First-principles data

formula; space group; case; functional; result
Al1 Zn4; -; (10-11) film, thickness ≈ 10 Å, indexed as {733} in the underlying cubic cell, Cd substituted for the outermost Zn; DFT (PBEsol); "average nearest-neighbor distance 2.635 Å; height difference Δz between the highest and lowest atoms 10.33 Å; separation between a replacement atom and the closest atom in the rest of the thin film 2.794 Å"
Pt8 Sn1; I4/mmm, #139; (001) face, film thickness 7.9 Å; DFT (r2SCAN); "average nearest-neighbor distance 2.744 Å; film thickness t from the outermost nuclear positions 6.460 Å; shortest nearest-neighbor distance 2.725 Å"
Ti5WZn2; I4/mmm; (100) surface, 4.5 Å film; DFT (r2SCAN); "average nearest-neighbor distance 2.601 Å; film thickness t from the outermost nuclear positions 2.276 Å; shortest nearest-neighbor distance 2.497 Å"
Hf4 Nb1 Zn5; P4/mmm, #123; (101) face, film thickness 13.0 Å; DFT (r2SCAN); "average nearest-neighbor distance 2.792 Å; film thickness t from the outermost nuclear positions 12.71 Å; shortest nearest-neighbor distance 2.731 Å"
Al4 Ba3; Immm, #71; (010) face, film thickness 12.7 Å; DFT (PBEsol); "average nearest-neighbor distance 2.961 Å; film thickness t from the outermost nuclear positions 9.913 Å; shortest nearest-neighbor distance 2.571 Å"
Cd4 S3 Te1; R3m, #160; (11-20) face, film thickness 4.2 Å; hybrid DFT (HSE06); "average nearest-neighbor distance 2.500 Å; film thickness t from the outermost nuclear positions 3.215 Å; shortest nearest-neighbor distance 2.457 Å"
Co1 Nb1 P1; Pnma, #62; (100) face, film thickness 12.1 Å; DFT (r2SCAN); "average nearest-neighbor distance 2.312 Å; film thickness t from the outermost nuclear positions 11.77 Å; shortest nearest-neighbor distance 2.109 Å"
Al1 Pd1 Zr2; -; (110) film, t ≈ 11 Å, outermost Al atoms replaced with Si; DFT (PBEsol); "average nearest-neighbor distance 2.825 Å; height difference Δz between the highest and lowest atoms 8.527 Å; separation between a replacement atom and the closest atom in the rest of the thin film 2.791 Å"
Ca4 In1 Sb1; P4/mmm, #123; (101) face, film thickness 8.6 Å; DFT (r2SCAN); "average nearest-neighbor distance 3.200 Å; film thickness t from the outermost nuclear positions 6.436 Å; shortest nearest-neighbor distance 3.131 Å"
MgHf2C; R-3m; (11-20) surface, 6.5 Å film; DFT (r2SCAN); "average nearest-neighbor distance 2.394 Å; film thickness t from the outermost nuclear positions 4.811 Å; shortest nearest-neighbor distance 2.091 Å"
Y4ScCu5; P4/mmm; (101) surface, 13.3 Å film; DFT (r2SCAN); "average nearest-neighbor distance 2.791 Å; film thickness t from the outermost nuclear positions 12.41 Å; shortest nearest-neighbor distance 2.618 Å"
Se4 V1 Zr1; P2_1, #4; (100) face, film thickness 11.1 Å; DFT (PBEsol); "average nearest-neighbor distance 2.553 Å; film thickness t from the outermost nuclear positions 9.417 Å; shortest nearest-neighbor distance 2.481 Å"